Simulation summary

When dissociation of adsorbed cyclo[CH(CH3)CH2CH2CH2CH2CH2] into cyclo[C(CH3)CH2CH2CH2CH2CH2]* and H* on Mo(110) is calculated with harmonic transition-state theory on r²SCAN+rVV10//rev-vdW-DF2 (remark: the same calculation in rev-vdW-DF2 missed its lab check on barriers), the log₁₀ of the forward rate constant kf (s⁻¹) at 200 °C is 4.1, the log₁₀ of the forward rate constant kf (s⁻¹) at 300 °C is 5.5, the log₁₀ of the forward rate constant kf (s⁻¹) at 400 °C is 6.6, the log10 of the reverse rate constant in s⁻¹ at 300 °C, per site at unit coverages is 3.5 and the log10 of the reactive sticking coefficient at 300 °C is -3.0.
When scission of surface-bound Ru(CH3)(CO)2 into surface-bound Ru(CH3)(CO) and CO on Ru(0001) is calculated with harmonic transition-state theory on RPBE//rev-vdW-DF2, the log₁₀ of the forward rate constant kf (s⁻¹) at 200 °C is 11.8, the log₁₀ of the forward rate constant kf (s⁻¹) at 300 °C is 12.0, the log₁₀ of the forward rate constant kf (s⁻¹) at 400 °C is 12.2 and the log10 of the reverse rate constant in s⁻¹ at 300 °C, per site at unit coverages is 5.6.